DFT results

According to PBE, stannite-type copper manganese tin selenide has an atomic volume of 24.2 Å³ per atom.
At the PBEsol level, AlInGa₂Sb₄ [Pm, #6] (1:1 superlattice) shows a formation energy per atom of -0.09 eV per atom.